DFT results

amorphous HfO2 (6.7 OH per nm²) after substitution of F for OH at 5.0 per nm², recoil ejection of HfF from the surface, HfF launched outward along the surface normal with 17.33 eV, all its atoms at one velocity, 3 Hf-O and 2 Hf-F surface bonds, Hf 1.91 Å below the highest atom, 1.19 nm² cell at 0 K, single run, the outgoing fragment being the kicked atoms with any ligands still hanging on, minus any that broke away by r2SCAN molecular dynamics (remark: a learned potential made the glass) -> surface-normal kinetic energy of the escaping fragment at 13.3 fs 15.54 eV, surface-normal kinetic energy of the escaping fragment at 26.8 fs 12.04 eV, surface-normal kinetic energy of the escaping fragment at 41.8 fs 7.98 eV, surface-normal kinetic energy of the escaping fragment at 64.3 fs 3.73 eV, surface-normal kinetic energy of the escaping fragment at 94.3 fs 2.06 eV, surface-normal kinetic energy of the escaping fragment at 130.3 fs 1.88 eV